{"compound": "InGaZnO4", "space_group": "P2/m", "system": "Co on Ga's site, Ga and Zn ordered in rows, charge 0, spin 2, about Cs symmetry, nucleus: In with 6 O at 2.16 to 2.24 Å, 3.66 Å from the atom with the most spin", "method": "r²SCAN on HSE06 geometries", "remark": "the isotropic part lacks core polarization", "isotropic hyperfine coupling constant a_iso for ¹¹⁵In [MHz]": -3.98, "¹¹⁵In dipolar hyperfine coupling T (A∥ = A_iso + 2T) [MHz]": 0.40}
{"compound": "bixbyite In₂O₃", "space_group": "Ia3̄, cubic", "system": "F replacing O complexed with N replacing O (F_O–N_O), charge +1, spin 1/2, about C1 symmetry, nucleus: In with 5 O at 2.09 to 2.21 Å and 1 N at 2.54 Å, 2.54 Å from the atom with the most spin", "method": "PBEsol on HSE06 geometries", "remark": "the isotropic part lacks core polarization", "isotropic hyperfine coupling constant a_iso for ¹¹⁵In [MHz]": -158, "¹¹⁵In dipolar hyperfine coupling T (A∥ = A_iso + 2T) [MHz]": 10.5}
{"compound": "InP", "system": "In-site vacancy complexed with a P-site vacancy (V_In–V_P), charge +1, spin 1/2, about Cs symmetry, nucleus: In with 4 P at 2.54 to 2.57 Å, 2.56 Å from the atom with the most spin", "method": "PBEsol on HSE06 geometries", "remark": "the isotropic part lacks core polarization", "isotropic hyperfine coupling constant a_iso for ¹¹⁵In [MHz]": -71.3, "¹¹⁵In dipolar hyperfine coupling T (A∥ = A_iso + 2T) [MHz]": -1.82}